We ran TASK on orthorhombic BaCaGe (Pnma) and found that its computed TASK lowest direct band gap minus fundamental band gap is 0.00 eV.
We ran TASK on β-lithium gallium oxide and found that its computed TASK lowest direct band gap minus fundamental band gap is 0.00 eV.